Computed values

Compound, System, Functional, Remark, Result
Co(CO)3(NO) adsorbed on the clean anatase TiO2(101) surface, associative (non-dissociative) adsorption at 0.86 nm⁻², r2SCAN+rVV10, -, surface deformation energy 0.05 eV; ΔE_def of the adsorbate 0.05 eV; adsorbate-surface interaction energy relative to the deformed fragments -0.86 eV; nonlocal dispersion contribution to the adsorption energy -0.38 eV
free-standing hexagonal BN monolayer with one B atom replaced by Bi, -, r2SCAN+rVV10+SOC, the conduction band edge is a weakly bound state; such values missed their lab check, charge-state transition level (0/−1) under the CBM 0.65 eV
InP (F-43m) with Si replacing 3.7% of the P atoms (7.3×10²⁰ cm⁻³), "ordered neutral dopants, r2SCAN+rVV10 lattice parameters of the pristine host, spin-orbit coupling neglected", LAK on r2SCAN geometries, not checked against measurements, hole Fermi energy (E_v − E_F) with the acceptors replaced by host atoms and their holes compensated by jellium 0.184 eV
HI adsorbed on Al/Ni-terminated NiAl(110) precovered with 10.7 O per nm², 0.94 nm² cell, rev-vdW-DF2, this method missed its lab check on clean surfaces; the surface itself rearranges; an adsorbed state may be short-lived; it binds differently on the clean surface, coverage-induced change in adsorption energy from the clean surface (positive if weaker) -0.01 eV
reaction 3/2 Co(s) + O2(g) → 1/2 Co3O4(s), -, r2SCAN+rVV10//rev-vdW-DF2, not checked against measurements, "E_elec(products) − E_elec(reactants) -5.02 eV; reaction free energy ΔG(T = 200 °C, p_i = 1 bar for each gas) -4.02 eV; reaction free energy ΔG(T = 300 °C, p_i = 1 bar for each gas) -3.82 eV; reaction free energy ΔG(T = 400 °C, p_i = 1 bar for each gas) -3.63 eV"
HexSH adsorbed on amorphous HfO2 with 6.7 OH per nm², associative (non-dissociative) adsorption at 0.84 nm⁻², HSE06-D3//r2SCAN+rVV10, "not checked against measurements; one small patch, and a learned potential made the glass", adsorption energy (negative if bound) -1.46 eV
reaction Al(CH3CH(CH2)CH3)3Cl* → Al(CH3CH(CH2)CH3)2Cl* + CH3CH(CH2)CH3* on Al-terminated γ-TiAl(110), -, rev-vdW-DF2, "this method missed its lab check; only an estimate, as no saddle converged", E_a from the adsorbed reactant 0.36 eV
non-crystalline Ga-Zn oxide of metal composition Ga:Zn = 1:1, "O atom (neighbours Ga at 1.92 Å (which has 4 O), Ga at 1.95 Å (4 O), Zn at 2.03 Å (4 O), Zn at 2.10 Å (4 O); 3.13 Å from the defect) at an O vacancy (charge +1; the missing O was bonded to 2 Ga and 1 Zn; nearest metals Ga at 1.8 Å, Zn at 2.0 Å, Ga at 2.7 Å, Ga at 3.5 Å and Ga at 3.6 Å)", LAK on r2SCAN geometries, a learned potential made the glass; this form is never the stable one in HSE06, s contribution to the local spin moment in the PAW sphere 0.003 electrons; p component of the local spin magnetization in the PAW sphere 0.048 electrons